According to r²SCAN, the bcc Mo(110) / Ca-terminated CrB-type CaSi(010) junction (bottom layer named first, 15:6 surface-cell coincidence, residual strain ≤ 0.5%, close-packed rows at 19° to those of the preceding crystal) (remark: an idealized interface; a layer is distorted or partly rebuilt; a lower structure may exist) has an interlayer distance, lower Mo to upper CaSi of 2.44 angstrom.